Computed values

Calculations on a Zn atom (bonded to 3 O and 1 H; to 4 O without the defect; 1.68 Å from the defect) at interstitial H (charge -1; as H on metal; nearest metals Zn at 1.7 Å, Zn at 1.7 Å, In at 2.6 Å, Ga at 3.3 Å and Zn at 3.3 Å) in amorphous InGaZnO4 with r²SCAN (remark: not checked against measurements; a learned potential made the glass; usually not the lowest form at this charge; without the cell's charged background, about 0.2 eV higher per unit of positive charge; with the core hole its sign may differ) yield an initial-state zinc 1s core-electron binding energy minus its mean value in the film without defects of -0.11 eV and a ΔEB(Zn 1s, initial state) with respect to the same site in the defect-free cell of 0.41 eV.